| Crystal | Symmetry | Case | Theory | Remark | Result |
|---|---|---|---|---|---|
| 4H-SiC | P63mc | Si-site Ca, at a cubic (k) Si lattice site, total spin moment 1 μB in the +1 charge state and 2 μB in the 0 charge state | r2SCAN meta-GGA | the spin is unsure; may be a broken-symmetry spin state; such energies were too low in their lab check | photon energy of vertical emission on electron capture at charge +1, if radiative 2.16 eV; optical ionization energy (vertical) for electron detrapping from charge 0 2.60 eV; vertical excitation energy from the VBM to the defect level, initial charge state +1 0.44 eV |
| m-HfO2 | - | Hf-site Re, total magnetic moment 0 μB for q = -3 and 1 μB for q = -4, metastable configuration at q = -3 | HISS | one charge is never the lowest (negative U); a lower electronic state was found; such values missed their lab check | photon energy of vertical emission on electron capture at charge -3, if radiative 0.50 eV; optical ionization energy (vertical) for electron detrapping from charge -4 2.64 eV |
| α-quartz SiO2 | P3221 | C on Si's site, net spin 1 μB at charge +1 and 0 μB at charge 0 | HISS | such values missed their lab check | photon energy of vertical emission on electron capture at charge +1, if radiative 4.42 eV; vertical excitation energy from the VBM to the defect level, initial charge state +1 4.55 eV |
| β-Si3N4 | - | N interstitial, total magnetic moment 1 μB for q = 0 and 0 μB for q = -1, metastable configuration at q = 0 | HISS | such values missed their lab check | photon energy of vertical emission on electron capture at charge 0, if radiative 2.46 eV; optical ionization energy (vertical) for electron detrapping from charge -1 5.85 eV; photon energy of vertical emission on hole capture at charge -1, if radiative 0.78 eV; vertical excitation energy from the VBM to the defect level, initial charge state 0 4.16 eV |
| corundum (Al2O3) | - | Rh at an interstitial site, spin magnetic moments of 1 and 2 μB in charge states +2 and +1, respectively | HISS | such values missed their lab check | photon energy of vertical emission on electron capture at charge +2, if radiative 3.10 eV; optical ionization energy (vertical) for electron detrapping from charge +1 6.55 eV; photon energy of vertical emission on hole capture at charge +1, if radiative 2.89 eV; vertical excitation energy from the VBM to the defect level, initial charge state +2 6.35 eV |
| Si | - | Au at an interstitial site, total magnetic moment 1 μB for q = 0 and 0 μB for q = -1, metastable configuration at q = -1 | DD-r²SCAN | one charge is never the lowest (negative U); such values missed their lab check | photon energy of vertical emission on electron capture at charge 0, if radiative 0.07 eV; optical ionization energy (vertical) for electron detrapping from charge -1 0.08 eV; photon energy of vertical emission on hole capture at charge -1, if radiative 1.06 eV; vertical excitation energy from the VBM to the defect level, initial charge state 0 1.08 eV |
| Ga1 N1 | - | Ga-site Au, spin magnetic moments of 3 and 2 μB in charge states +1 and 0, respectively | r2SCAN meta-GGA | such energies were too low in their lab check | photon energy of vertical emission on electron capture at charge +1, if radiative 1.52 eV; optical ionization energy (vertical) for electron detrapping from charge 0 2.31 eV; photon energy of vertical emission on hole capture at charge 0, if radiative 0.06 eV; vertical excitation energy from the VBM to the defect level, initial charge state +1 0.85 eV |
| β-Ga2O3 | C2/m | C on O's site, on the O site with 3 Ga neighbours at a mean 1.87 Å, net spin 1 μB at charge +1 and 0 μB at charge 0 | HISS | one charge is never the lowest (negative U); such values missed their lab check | photon energy of vertical emission on electron capture at charge +1, if radiative 1.15 eV; optical ionization energy (vertical) for electron detrapping from charge 0 4.28 eV |
| wurtzite AlN | P63mc | vacancy of N, net spin 0 μB at charge +1 and 1 μB at charge 0 | HISS | such values missed their lab check | photon energy of vertical emission on electron capture at charge +1, if radiative 0.78 eV; optical ionization energy (vertical) for electron detrapping from charge 0 2.83 eV; photon energy of vertical emission on hole capture at charge 0, if radiative 3.79 eV; vertical excitation energy from the VBM to the defect level, initial charge state +1 5.84 eV |